CoCu in P6̄m2, -2.4% equibiaxial strain in (112̄0), other strain components zero; PBEsol; mean distance to the nearest neighbour 2.415 Å; shortest distance from Cu to its first shell of neighbours 2.415 Å; longest distance from Cu to its first shell of neighbours 2.480 Å
Sn2STe in P4/mmm, on the lattice of Ge2STe; r2SCAN; mean distance to the nearest neighbour 2.861 Å; mean distance from the Sn site to its 6 nearest neighbours 2.861 Å
ordered RbI₀.₅Br₀.₅ in P4/mmm, constrained to the Cs₂IBr lattice; PBE; mean distance to the nearest neighbour 3.901 Å; mean distance from the Rb site to its 14 nearest neighbours 4.187 Å
ordered Cd₀.₅Zn₀.₅O in P6̄m2, constrained to the MgZnO₂ lattice; PBE; mean distance to the nearest neighbour 2.025 Å; mean distance from the Cd site to its 5 nearest neighbours 2.085 Å
Y₂Sc₂InN₅ in I4mm, +2% equibiaxial strain in (001), other strain components zero; PBEsol; mean distance to the nearest neighbour 2.277 Å; shortest distance from N to its first shell of neighbours 2.214 Å; longest distance from N to its first shell of neighbours 2.532 Å
Mg4As2O9 in P-3c1, on the lattice of Mg4Ta2O9; PBE; mean distance to the nearest neighbour 1.937 Å; mean distance from the As site to its 6 nearest neighbours 1.919 Å
LiPtCd₂ in Fm3̄m; PBEsol; mean distance to the nearest neighbour 2.787 Å; lattice constant a 6.436 Å; mean distance from the Cd site to its 8 nearest neighbours 2.787 Å
Mn₂Co₂N in Cmmm, uniaxial [100] strain of +1.5%, laterally clamped; PBE; mean distance to the nearest neighbour 1.920 Å; shortest distance from N to its first shell of neighbours 1.884 Å; longest distance from N to its first shell of neighbours 1.974 Å
AlSb, -4.5% equibiaxial strain in (001), other strain components zero; LDA; mean distance to the nearest neighbour 2.575 Å; shortest distance from Sb to its first shell of neighbours 2.575 Å; longest distance from Sb to its first shell of neighbours 2.575 Å
TiNbNi₄Al₂ in R3̄m, constrained to the TiNbRu₄Al₂ lattice; PBE; mean distance to the nearest neighbour 2.632 Å; mean distance from the Ni site to its 8 nearest neighbours 2.658 Å
ordered PbS₀.₅Se₀.₅ in R3̄m, constrained to the Hg₂SSe lattice; PBE; mean distance to the nearest neighbour 2.827 Å; mean distance from the Pb site to its 6 nearest neighbours 2.847 Å
WTe₂, isolated sheet, -0.8% equibiaxial in-plane strain; PBEsol; mean distance to the nearest neighbour 2.729 Å; height between the outermost atoms 4.187 Å; shortest distance from W to its first shell of neighbours 2.695 Å; longest distance from W to its first shell of neighbours 2.802 Å
PtPdSi4 in R-3m, +4.5% shear strain between [1-100] and [0001]; PBE; mean distance to the nearest neighbour 2.519 Å; shortest distance from Pt to its first shell of neighbours 2.521 Å; longest distance from Pt to its first shell of neighbours 2.632 Å
GeSe, isolated sheet, +3% equibiaxial in-plane strain; PBEsol; mean distance to the nearest neighbour 2.498 Å; height between the outermost atoms 2.582 Å; shortest distance from Ge to its first shell of neighbours 2.498 Å; longest distance from Ge to its first shell of neighbours 2.684 Å
TiO₂ in P3₁21, uniaxial [0001] strain of +1.5%, laterally clamped; PBE; mean distance to the nearest neighbour 1.827 Å; shortest distance from O to its first shell of neighbours 1.827 Å; longest distance from O to its first shell of neighbours 1.827 Å
CaMgZn₄As₄ in P2/m, shear strain of +2.25% between the [100] and [010] directions; PBEsol; mean distance to the nearest neighbour 2.559 Å; shortest distance from As to its first shell of neighbours 2.472 Å; longest distance from As to its first shell of neighbours 2.966 Å